Calculated properties

Calculations on Au$_3$TiZn$_5$ (P6$_3$/mcm) with r2SCAN yield a size of the spin moment per titanium atom with spin-orbit interaction included of 0.60 μ_B.
Calculations on AuBi$_3$Ni (P2$_1$/m) with r²SCAN+rVV10 yield a bare plasma frequency ω$_{pl}$ of 4.35 eV, an RMS Fermi velocity of 6.50 ×10⁵ m/s, a resistivity–mean free path product (ρλ) of 17.7 ×10⁻¹⁶ Ω m², a minimum plasma energy ħω_p of 3.81 eV, a largest principal plasma frequency of 5.08 eV and a ρ × λ (best axis) of 12.9 ×10⁻¹⁶ Ω m².
With r2SCAN, we obtain for Pd2PtAu6 (C2/m) a theoretical VBM–CBM gap of 0.00 eV.
With r2SCAN, we obtain for HfPd$_4$Ti (C2/m) a N(E$_F$) including spin-orbit coupling of 0.50 per eV per atom.
With r2SCAN, we obtain for OScTiZr$_2$ (P4/mmm) an O 2p PDOS per atom integrated over occupied states of 4.9 and an E$_F$-referenced center of mass of the occupied O 2p partial DOS of -6.88 eV.
With r2SCAN, we obtain for Pu2RuAg (P4/mmm) a reflectivity at 450 nm of 53 %, a reflectivity at 550 nm of 58 %, a reflectivity at 633 nm of 58 % and a reflectivity at 650 nm of 58 %.
With r2SCAN, we obtain for Sc2WRu3 (P-3m1) a formation energy from the elements of -0.48 eV atom⁻¹.
Calculations on Ba$_2$I$_8$PuRb (P2/m) with r²SCAN+U yield an average atomic basin volume of rubidium from Bader analysis of 30.4 Å³, an average atomic basin volume of barium from Bader analysis of 30.8 Å³, an average atomic basin volume of plutonium from Bader analysis of 23.3 Å³ and an average atomic basin volume of iodine from Bader analysis of 59.5 Å³.
Calculations on C$_{12}$H$_{12}$Cl$_2$CuN$_8$O$_8$ (C2/m) with r²SCAN+rVV10 yield a Cu 3d PDOS per atom integrated over occupied states of 9.3, an occupied Cu 3d band center relative to the valence band maximum of -2.78 eV, a C 2p PDOS per atom integrated over occupied states of 2.5, an occupied C 2p band center relative to the valence band maximum of -5.72 eV, an O 2p PDOS per atom integrated over occupied states of 4.7 and an occupied O 2p band center relative to the valence band maximum of -4.43 eV.
Calculations on P$_2$SbY$_3$ (P$\bar{3}$m1) with r2SCAN yield an Y 4d PDOS per atom integrated over occupied states of 1.9, a Sb 5s PDOS per atom integrated over occupied states of 1.5, an E$_F$-referenced center of mass of the occupied Sb 5s partial DOS of -8.91 eV, a Sb 5p PDOS per atom integrated over occupied states of 3.8, an E$_F$-referenced center of mass of the occupied Sb 5p partial DOS of -1.99 eV and a P 3p PDOS per atom integrated over occupied states of 4.0.
With HSE06, we obtain for CaGaP (Pnma) a theoretical VBM–CBM gap of 0.00 eV.
With r2SCAN, we obtain for Eu6ReO12 (R-3) a site-projected magnetic moment of Eu of 6.05 μ_B and a site-projected magnetic moment of Re of 0.06 μ_B.